DFT results

We ran r²SCAN molecular dynamics on the recoil ejection of CuBr from the surface of initially clean Cu(111) with 1.5 Br atoms added per nm² (kick along the outward normal to the group CuBr as a whole with ligands that it shared with its neighbours, which has 9 Cu-Cu and 2 Br-Cu bonds to the surface and whose Cu lies 2.02 Å below the highest atom, 0.66 nm² cell at 0 K) (remark: not checked against measurements) and found that its est. post-escape outward K.E. of CuBr (recoil energy 5.29 eV) is 0.24 eV and its est. post-escape outward K.E. of CuBr (recoil energy 7.147 eV) is 2.26 eV.